harmonic transition-state theory on r2SCAN+rVV10//rev-vdW-DF2 predicts that the reaction MoCp2* → Mo(Cp)* + (Cp)* on Mo(110) (remark: the same calculation in rev-vdW-DF2 missed its lab check on barriers) has a log10 of the forward rate constant in s⁻¹ (200 °C) of 7.5, a log10 of the forward rate constant in s⁻¹ (300 °C) of 8.6, a log10 of the forward rate constant in s⁻¹ (400 °C) of 9.3 and a log10 of the backward rate constant in s⁻¹ (300 °C, per site at unit coverages) of 7.7.